Computed values

Q: What does a mean-field microkinetic model on rev-vdW-DF2 (worse than guessing on published processes) give for thermal ALD of NiAl on Al-terminated NiAl(100) from Ni(Me-amd)2, then Al(CH3CH(CH2)CH3)3 (doses: 10 Pa for 2 s then 100 Pa for 10 s, with 5 s purges, Me-amd: N,N'-dimethylacetamidinate) (remark: this model missed its lab check; growth from the precursor alone may be false; the precursor already loosens a ligand as it lands; the model has no sink for the precursor's carbon, so any that stays limits growth; saturation is unsure, as dense layers rebuild the surface; by-products leave only because the model's crowding weakens their binding; growth, off the film's composition, with solid C favoured; the co-reactant alone keeps depositing its own metal)?
A: The net Al growth per cycle (400 °C) is 3.6 atoms/nm² and the net Ni growth per cycle (400 °C) is 2.0 atoms/nm².

Q: What does r2SCAN+rVV10 give for the reaction O-ZrCl3* + H2O → O-ZrCl2(OH)* + HCl (co-reactant's ligand exchange; following O-H* + ZrCl4 → O-ZrCl3* + HCl; the grafted Zr is bonded to one O and two OH of the surface) on hydroxylated hexagonal La₂O₃(0001) (10.0 OH nm⁻²) (1.20 nm² surface cell) (remark: not checked against measurements)?
A: The adsorption energy before reaction (negative if bound) is -0.97 eV, the reaction energy (from the separated reactants to the separated products) is 0.62 eV, the reaction energy (from the separated reactants to the adsorbed products, before desorption) is 0.00 eV and the desorption energy of the gaseous product is 0.62 eV.

Q: What does PBEsol on HSE06 geometries give for Li on Ga's site next to Ti on Ga's site in beta-Ga2O3 [C2/m] (charge 0, spin 1/2, on the Ga site with 4 O at a mean 1.84 Å and the Ga site with 6 O at a mean 2.00 Å, about C1 symmetry, nucleus: Ga with 6 O at 1.92 to 2.08 Å, 2.01 Å from the atom with the most spin) (remark: the isotropic part lacks core polarization)?
A: The isotropic ⁶⁹Ga hyperfine coupling a is -56.1 MHz and the axial ⁶⁹Ga hyperfine coupling b (A∥ = a + 2b) is -0.44 MHz.

Task: estimate the DD-r2SCAN result for Hf-site Lu next to Hf-site Lu in monoclinic hafnia [No. 14] (N↑ − N↓ equivalent to 1 μB at q = +1 and 0 μB at q = 0) (remark: such values missed their lab check).
Answer: effective phonon energy (charge +1, along the +1/0 configuration coordinate) 25 meV, relaxation energy (charge 0, from the geometry of charge +1) 1.38 eV, Huang Rhys factor (charge 0, from the geometry of charge +1) 44, effective phonon energy (charge 0, along the +1/0 configuration coordinate) 27 meV and emission width at 0 K (electron capture at charge +1) 0.54 eV

Q: What does optB88-vdW//rev-vdW-DF2 give for Rh(CH2CHCH) adsorbed on Rh(100) (remark: the same calculation in rev-vdW-DF2 missed its lab check)?
A: The formation energy (against Rh(s), CH4(g) and H2(g)) is 2.81 eV.

Task: estimate the DD-RSH-CAM result for Nb on Zn's site in MgZnSe2 [P-4m2] (an ordered alloy).
Answer: distance from the Nb atom to its nearest neighbour, Se (charge 0) 2.61 Å and displacement of the Nb atom from the lattice site (charge 0) 0.13 Å

Q: What does harmonic transition-state theory on r2SCAN+rVV10//rev-vdW-DF2 give for HCN* → CH* + N* on Ir(111) precovered with 3.9 N/nm² (surface cell area 1.03 nm²) (remark: the same calculation in rev-vdW-DF2 missed its lab check on clean surfaces' barriers; the barrier may be too high, as the path starts above the reactants' lowest state; the layer rearranges into a higher form than its reference, and a lower one may exist; any barrier to entering the layer is left out)?
A: The log10 of the reaction probability per collision from the gas (300 °C, if the layer doesn't block it) is -4.7.

Q: What does DFT-r2SCAN give for Er on Ti's site in tetragonal BaTiO3 [P4mm] (remark: the perfect host is probably unstable at 0 K)?
A: The unpaired electrons outside 4f shells (charge +1) is 0.0, the unpaired electrons outside 4f shells (charge 0) is 1 and the unpaired electrons outside 4f shells (charge -1) is 0.0.

Task: estimate the HSE06 ΔSCF on r2SCAN geometries result for an O atom (neighbours Ga at 1.82 Å (which has 4 O), In at 2.21 Å (7 O), In at 2.22 Å (5 O); 2.97 Å from the defect) at an O vacancy (charge 0; the missing O was bonded to 1 In and 2 Ga; nearest metals In at 1.7 Å, Ga at 1.8 Å, Ga at 2.8 Å, Ga at 3.1 Å and In at 3.3 Å) in non-crystalline In-Ga oxide of metal composition In:Ga = 1:2 (remark: not checked against measurements; a learned potential made the glass; includes a lasting rearrangement of the glass).
Answer: core-level O 1s binding-energy shift (relative to its element's mean in the defect-free film) -0.85 eV

Task: estimate the ωB97M-V/SMD//B3LYP-D4 with 12 explicit outer waters result for ligand exchange between [Sb(OH)₆]⁻ and H₃PO₄ yielding [Sb(H₂PO₄)(OH)₅]⁻ and H₂O in aqueous solution (ligand, in any protonation state: phosphate) (remark: not checked against measurements, and ωB97M-V/SMD's mean absolute error on binding constants is 2.5 log units).
Answer: log10 of the equilibrium constant at 25 °C 1.7 and standard Gibbs energy of reaction at 25 °C -9.9 kJ/mol

Q: What does HSE06 ΔSCF give for a Ga atom (bonded to 3 N at 1.96 to 2.00 Å; 1.9 Å from the defect's centre; 6.1 Å into the Al0.25Ga0.75N from the interface at the N face (000-1) of GaN) at an N vacancy (charge 0; spin moment 1 μB; 6.1 Å into the Al0.25Ga0.75N from the interface at the Ga face (0001) of GaN) in a stack of Al₀.₂₅Ga₀.₇₅N coherently grown on (0001)-oriented GaN (remark: atoms' shifts narrowly missed their lab check; one small model of the interface; the alloy is an ordered stand-in; the mean of any spin-split line; includes this model's interface dipole)?
A: The core-level Ga 2p binding-energy shift (relative to the mean line inside the GaN without the defect) is -0.20 eV.

Q: What does r2SCAN+rVV10 give for Zr(NEtMe)4 adsorbed on Ge(100)-(2×1), with one Cl on each dimer atom (molecularly adsorbed at 0.39 per nm²) (remark: not checked against measurements; the gap nearly closes, so it's sensitive to the cell and method; at best metastable, as a reacted form is lower in r2SCAN+rVV10)?
A: The adsorption energy (negative if bound) is -0.72 eV.

Q: What does optB86b-vdW on r2SCAN geometries give for Ti-site Re in Ti₂AlN [No. 194] (remark: not checked against measurements)?
A: The solution energy (against bulk Re and bulk Ti) is 2.29 eV.

Task: estimate the DFT-HSE06 result for C on O's site next to interstitial Li in α-quartz SiO2 [P3221] (charge 0, spin 1/2, about C1 symmetry, nucleus: O with 2 Si at 1.61 to 1.62 Å, 2.81 Å from the atom with the most spin).
Answer: net p spin on the atom (in its PAW sphere) 0.017 electrons

Task: estimate the DFT-PBEsol result for wurtzite AlN co-doped with Be (25% of cation sites) and Sn (25% of cation sites) (zero stress, single Al₂₄Be₁₂Sn₁₂N₄₈ SQS, homogeneous polarization switching via the nonpolar h-BN-like phase) (remark: the same calculation in r2SCAN+rVV10 missed its lab check; real films switch at far lower fields).
Answer: intrinsic coercive field from the path's steepest slope (forward) 25.0 MV/cm and intrinsic coercive field from the path's steepest slope (backward) 24.2 MV/cm

Task: estimate the B3LYP-D4/C-PCM result for the third transition state in the aqueous cleavage of the Si-O bond of SiF3-OZr(OH)3 (a cluster model of a silicate of Zr) by water (helped by H3PO4) (3 further explicit waters, etchant at 1 mol/L, associative path; at this point: Si-O breaks).
Answer: Si-O distance (bond to the leaving group) 2.671 Å and magnitude of the imaginary frequency 67 cm-1

Task: estimate the ωB97M-V/C-PCM//B3LYP-D4 result for H₂O₂-mediated oxidation of the Si-Si bond of SiH₃-SiH₃ (cluster model for Si) in water (no supplementary explicit waters, 1 mol·L⁻¹ etchant, one-step oxidation pathway) (remark: this method missed its lab check).
Answer: Gibbs energy barrier at 25 °C (largest rise from the reactants or any minimum reached first) 170.6 kJ/mol and log10 of the Eyring rate per bond in s⁻¹ (25 °C, 1 mol/L of etchant) -17.1

Q: What does DFT-r2SCAN give for F at the Σ27 (115)[1-10] symmetric tilt grain boundary in fcc Cu (one solute atom per 1.00 nm²) (remark: this method missed its lab check)?
A: The segregation energy from a substitutional site in bulk Cu (negative if bound) (most stable site) is -0.38 eV.

Task: estimate the RPBE result for Te at the coincidence interface of Cu(111) with Ru(0001) (one solute atom per 0.72 nm², matched at 13:12 surface cells, rotated by 16.1°, Ru strained by -2.7% and -2.7%) (remark: the same calculation in r2SCAN missed its lab check; an idealized interface, with no sites tried inside the Ru; the conductor would break within itself first).
Answer: Rice-Wang change in the work of separation per solute atom (negative if embrittling) (solute on the Ru fracture surface) -2.76 eV

Q: What does DFT-r2SCAN give for Ti substituting for Mo at the coincidence interface of tetragonal MoSi₂(110) with β-Si₃N₄(0001) (lowest-energy site, one solute atom per 0.53 nm², 3:1 surface unit cell match, twist angle 29.9°, Si₃N₄ strain 3.1% and 2.8%) (remark: an idealized interface, with no sites tried inside the Si3N4)?
A: The shortest Ti-Si distance from the solute is 2.63 Å, the shortest Ti-Mo distance from the solute is 2.80 Å, the Bader charge of the Ti solute is 1.32 e and the Voronoi volume of the Ti solute is 14.5 Å³.

Q: What does DFT-r2SCAN give for polar o-Hf₀.₅Zr₀.₅O₂ co-doped on the cation sublattice with Y (12.5%) and Mo (6.25%) (σ = 0, Hf₁₃Zr₁₃Y₄Mo₂O₆₄ SQS (one configuration), homogeneous P reversal through Pbcm, O anions traversing the metal planes) (remark: not checked against measurements)?
A: The switching barrier is 179.3 meV per formula unit, the energy of the reversed state relative to the start, with the dopants left in place is 4.3 meV per formula unit and the spontaneous polarization (half the charge switched along c) is 73.9 μC/cm².

Task: estimate the ωB97M-V/C-PCM//B3LYP-D4 with no outer waters result for the formation of [Fe(C₂H₇NO)₂(H₂O)₂]²⁺ from [Fe(C₂H₇NO)(H₂O)₄]²⁺ and C₂H₇NO with release of 2 H₂O in aqueous solution (ligand, in any protonation state: ethanolamine) (remark: the same calculation in ωB97M-V/SMD missed its lab check).
Answer: log10 of the binding constant at 25 °C 6.5

Task: estimate the PBEsol at r2SCAN's lattice result for Al-site Ca next to Al-site B in wurtzite aluminum nitride [No. 186] (charge +1, C1 symmetry, local vibrational mode: the 2nd highest of 2) (remark: may lie within the host's longitudinal optical band).
Answer: harmonic wavenumber 949 cm-1

Task: estimate the DFT-r2SCAN result for ZnS (zinc sulphide) [No. 216] (tensile axis ∥ [110], all other σij = 0).
Answer: lowest phonon frequency (over a small supercell's wavevectors without the translations, negative if imaginary, at 20% tensile strain) 1.81 THz

Q: What does r2SCAN+rVV10 give for a single tantalum adatom on ruthenium (0001) subjected to 3% in-plane biaxial compression?
A: The distance to the nearest Ru atom (at its lowest site) is 2.38 Å, the height above the clean surface's outermost atom (at its lowest site) is 1.86 Å, the Bader charge (at its lowest site) is 0.89 e, the magnitude of its Hirshfeld spin moment (at its lowest site) is 0.00 μB and the energy in the hcp hollow less that in the fcc hollow is -0.419 eV.

Task: estimate the r2SCAN+rVV10 result for a bilayer of H-WSTe (S-W-Te from the bottom) in AbA BaB stacking (sites lettered from the bottom, anions in capitals) (remark: rough, as the gap is nearly or fully closed).
Answer: interlayer spacing between the facing atomic planes 3.330 Å, interlayer shear mode of rigid layers 15.0 cm-1 and interlayer breathing mode of rigid layers 26.1 cm-1

Task: estimate the rev-vdW-DF2 result for atomic O on the Si-terminated hexagonal MoSi2(10-11) surface (7 O adatoms per cell (9.8 nm⁻²), the most weakly bound one in its preferred site while the rest remain adsorbed) (remark: the layer reconstructs the surface, and other reconstructions may be lower).
Answer: height of O above the clean surface's top atoms 0.50 Å, distance from O to the nearest Si 1.66 Å, distance from O to the nearest Mo 2.01 Å, distance from O to the nearest other O of the layer 2.74 Å and Bader charge of O -1.30 e

Q: What does ωB97M-V//ωB97X-D3(BJ) give for the gas-phase reaction Mo(cyclo[CH2CHCHCHCHCHCH])(CO)2 + Si(OH)(CH3)(OSiH3)2 → MoH(cyclo[CH2CHCHCHCHCHCH])(OSi(CH3)(OSiH3)2)(CO)2 (second reactant: a molecular model of a silanol beside a methyl; surface modeled: a low-k organosilicate) (remark: not checked against measurements)?
A: The activation enthalpy at 298 K (from separated reactants, singlet path) is -6.3 kJ/mol.

Q: What does HSE06 on r2SCAN geometries give for a Zn atom (bonded to 4 O; 3.59 Å from the defect) at interstitial H (charge -1; as H on metal; nearest metals Ga at 1.6 Å, In at 1.9 Å, Zn at 2.7 Å, Zn at 3.0 Å and Ga at 3.2 Å) in amorphous 2:1:3 indium-gallium-zinc oxide (remark: such values missed their lab check; a learned potential made the glass; usually not the lowest form at this charge)?
A: The quadrupole coupling C_Q of ⁶⁷Zn is 16.8 MHz.

Q: What does optB88-vdW//rev-vdW-DF2 give for the reaction SiH3CH3* → CH3* + SiH3* on Si-terminated CoSi2(111) precovered with 0.7 iPr-dad per nm² (1.49 nm² cell, iPr-dad: 1,4-diisopropyl-1,4-diazabutadiene) (remark: the same calculation in rev-vdW-DF2 missed its lab check on clean surfaces' barriers)?
A: The activation barrier from the adsorbed reactant is 2.02 eV, the reverse activation barrier from the separately adsorbed products is 2.64 eV and the energy of the transition state relative to the gas-phase reactant is 1.56 eV.

Task: estimate the ωB97M-V/SMD//B3LYP-D4 result for the second transition state in the aqueous cleavage of the Si-Si bond of SiF3-Si(SiH3)(GeH3)2 (a cluster model of SiGe) by water (3 further explicit waters, in pure water, associative path; at this point: Si-Si breaks and 2 H transfers).
Answer: Si-Si Wiberg bond order (bond to the leaving group) 0.17, intrinsic atomic orbital charge on the central Si 2.06 e and intrinsic atomic orbital charge on the leaving Si -0.43 e

Q: What does HSE06-D3(BJ) on r2SCAN+rVV10 geometries give for a bilayer of ZrSSe (Se-Zr-S from the bottom) on GaSe in AbbA CaB stacking (sites lettered from the bottom, anions in capitals, strained to a common lattice) (remark: not checked against measurements; sensitive to the layer spacing, which this method didn't relax)?
A: The energy relative to AbbA BcA stacking is 17.14 meV per unit cell.